DFT results

## monoclinic SnGeTe2S2 (#5)
LDA results
energy of mixing from SnGeS4 and SnGeTe4 in the I-4 structure: 18.22 meV/atom